Computed values

crystal, case, functional, mean density of states in a window of roughly ±0.2 eV centred on EF [states/eV per atom]
nickel monosilicide, "film with its surfaces parallel to the (001) planes, thickness ~9 Å, Ir replacing the outermost Ni atoms", r2SCAN meta-GGA, 0.393